First-principles data

| compound | symmetry | experiment | theory | ΔHf [eV atom⁻¹] |
|---|---|---|---|---|
| PtI2 | I41/a | PtI2 (phase not stated): formation enthalpy -17.15 kJ/mol (298 K) | HSE06+D3 | -0.18 |
| Li7N2Cl | R-3m | - | r2SCANh | -0.78 |
| orthorhombic FeCrTiS4 | No. 74 | - | DFT (r2SCAN) | -1.10 |
| cubic ZrMnNi4 | No. 216 | - | DFT (r2SCAN) | -0.40 |
| cubic LuFeNi4 | No. 216 | - | DFT (r2SCAN) | -0.21 |
| LiMnAs | P4/nmm | - | DFT (r2SCAN) | -0.71 |
| monoclinic LiMo3AsS5 | No. 8 | - | DFT (r2SCAN) | -0.92 |
| YCoAl2 | Cmcm | - | DFT (r2SCAN) | -0.49 |